First-principles data

| Compound | Case | Functional | Remark | Activation barrier from the separately adsorbed reactants [eV] |
|---|---|---|---|---|
| reaction TiCl4* + SiCl3* → TiCl3* + SiCl4* on TiSi2(131) (C54) with a mixed Si/Ti termination (axis convention a < b < c) | - | optB88-vdW//rev-vdW-DF2 | the same calculation in rev-vdW-DF2 missed its lab check; further bonds break past the saddle | 1.40 |
| Zr(CH3)I3* + H* ⟶ ZrI3* + CH4* on the Al-terminated (110) slab of ZrAl3 in the D0₂₃ structure | - | r2SCAN+rVV10//rev-vdW-DF2 | the same calculation in rev-vdW-DF2 missed its lab check | 0.95 |
| the reaction Al(C2H5)3* + RuCl4* → Al(C2H5)3Cl* + RuCl3* on Al/Ru-terminated RuAl(110) | - | r2SCAN+rVV10//rev-vdW-DF2 | the same calculation in rev-vdW-DF2 missed its lab check; close to its periodic image, so may depend on the cell's size; the path's real top is probably higher; only an estimate, as no saddle converged; the slab's lower magnetic state isn't used; further bonds break past the saddle | 1.90 |
| reaction Ir(EtCp)(chd)* + O* → Ir(EtCp)* + cyclo[CH(O)CHCH2CH2CHCH]* on Ir(100) | chd: 1,3-cyclohexadiene | optB88-vdW//rev-vdW-DF2 | the same calculation in rev-vdW-DF2 missed its lab check; an adsorbed state has a lower form, perhaps behind a barrier; the path may rise further; only an estimate, as no saddle converged | 1.73 |
| the reaction Mo(acac)* + H* → Mo* + Hacac* on Mo(111) | Hacac: acetylacetone (enol), acac: acetylacetonate | r2SCAN+rVV10//rev-vdW-DF2 | the same calculation in rev-vdW-DF2 missed its lab check; the saddle is only one stage's, and another may be higher; DFT didn't follow the whole path | 2.41 |
| the reaction Ru(hfac)* + O* → Ru* + CF3C(O)2CHC(CF3)O* on Ru(0001) | hfac: hexafluoroacetylacetonate | r2SCAN+rVV10//rev-vdW-DF2 | the same calculation in rev-vdW-DF2 missed its lab check; the saddle is only one stage's, and another may be higher; the barrier may be far too high, as the path may not begin at the reactant's lowest pose; DFT didn't follow the whole path | 1.88 |
| adsorbed SiCl + adsorbed H → adsorbed HCl + adsorbed Si over Rh(211) | - | optB88-vdW//rev-vdW-DF2 | the same calculation in rev-vdW-DF2 missed its lab check; a lower path, on which other bonds change too, may exist; the path's real top is probably higher; probably too high; only an estimate, as no saddle converged; a reactant or product has no intact minimum | 2.75 |
| reaction Hf(CH3O)* + H* → Hf* + CH3OH* on Si-terminated HfSi(210) (axes b < c < a) | - | optB88-vdW//rev-vdW-DF2 | the same calculation in rev-vdW-DF2 missed its lab check; the saddle is only one stage's, and another may be higher; the barrier may be too low, as DFT didn't follow the whole path; DFT didn't follow the whole path | 2.39 |
| the reaction Cu(P(CH3)3)(Cp)* + H* → Cu(P(CH3)3)* + CpH* on Al-terminated θ-CuAl2(001) precovered with 16.4 H per nm² | 1.83 nm² cell | r2SCAN+rVV10//rev-vdW-DF2 | the same calculation in rev-vdW-DF2 missed its lab check on clean surfaces' barriers; the surface itself rearranges; the layer rearranges into a higher form than its reference, and a lower one may exist; the barrier may be too high, as the path starts above the reactants' lowest state; may include a further rebuilding of the surface; DFT didn't follow the whole path | 1.09 |
| *WO2(C2H5)Cl + *H → *WO2Cl + *C2H6 on W(110) | - | optB88-vdW//rev-vdW-DF2 | the same calculation in rev-vdW-DF2 missed its lab check | 1.60 |
| Me-amd* + CH3OH* → HMe-amd* + CH3O* on the Co(0001) surface | HMe-amd: N,N'-dimethylacetamidine, Me-amd: N,N'-dimethylacetamidinate | RPBE//rev-vdW-DF2 | - | 0.34 |
| surface reaction Ni(tmeda)Cl2(a) + Al(CH3)2(a) → Ni(tmeda)Cl(a) + Al(CH3)2Cl(a) on a slab of Al-terminated NiAl(100) | tmeda: tetramethylethylenediamine | optB88-vdW//rev-vdW-DF2 | the same calculation in rev-vdW-DF2 missed its lab check; the barrier may be far too high, as the path may not begin at the reactant's lowest pose; only an estimate, as no saddle converged | 0.89 |
| reaction Hf(N(CH3)2)3N* + H* → Hf(N(CH3)2)2N* + HN(CH3)2* on Hf/N-terminated HfN(100) | - | rev-vdW-DF2 | this method missed its lab check; a much lower path may exist | 2.12 |
| reaction Pt(CH3)3(Cp)* + O* → Pt(cyclo[CCHCHCHCH])(CH3)3* + OH* on Pt(111) | - | rev-vdW-DF2 | this method missed its lab check | 0.88 |
| reaction Al(CH3CH(CH2)CH3)3Cl* + Co(tmeda)Cl* → Co(CH3CH(CH2)CH3)(tmeda)Cl* + Al(CH3CH(CH2)CH3)2Cl* on Al/Co-terminated CoAl(110) | tmeda: tetramethylethylenediamine | rev-vdW-DF2 | this method missed its lab check; only an estimate, as no saddle converged | 2.08 |
| reaction HF* + O* → OH* + F* on Al/Cu-terminated η2-CuAl(001) (axes b < c < a) | - | RPBE//rev-vdW-DF2 | - | 0.09 |
| surface step Ni(CH3)Cl* + H* ⟶ NiCl* + CH4* on Ni2Al3(10-11) terminated by Al | - | optB88-vdW//rev-vdW-DF2 | the same calculation in rev-vdW-DF2 missed its lab check; the saddle is only one stage's, and another may be higher; DFT didn't follow the whole path | 1.24 |
| reaction Si3H8* + Cl* → SiH3SiH2SiH2* + HCl* on Ru/Si-terminated CsCl-type RuSi(110) precovered with 7.2 Cl per nm² | in-plane cell area 0.97 nm² | rev-vdW-DF2 | this method missed its lab check on clean surfaces' barriers; the surface itself rearranges; the layer rearranges into a higher form than its reference, and a lower one may exist; it may split as it lands; the barrier may be too high, as the path starts above the reactants' lowest state; the barrier may be too low, as DFT didn't follow the whole path | 2.54 |
| reaction MoF5* + H* → MoF4* + HF* on Si-terminated tetragonal MoSi2(112) precovered with 7.3 H per nm² | in-plane cell area 1.24 nm² | r2SCAN+rVV10//rev-vdW-DF2 | the same calculation in rev-vdW-DF2 missed its lab check on clean surfaces' barriers; the surface itself rearranges; the layer rearranges into a higher form than its reference, and a lower one may exist; the path may rise further; only an estimate, as no saddle converged; further bonds break past the saddle | 2.26 |
| reaction SiH4* + F* → SiH3* + HF* on Si-terminated MnP-type RhSi(011) (axes b < a < c) precovered with 10.1 F per nm² | in-plane cell area 1.58 nm² | r2SCAN+rVV10//rev-vdW-DF2 | the same calculation in rev-vdW-DF2 missed its lab check on clean surfaces' barriers; the surface itself rearranges; the layer rearranges into a lower form than its reference; an adsorbed state may be short-lived; it may split as it lands; the layer has a lower arrangement that the search missed; the barrier may be too high, as the path starts above the reactants' lowest state; may include a further rebuilding of the surface | 2.42 |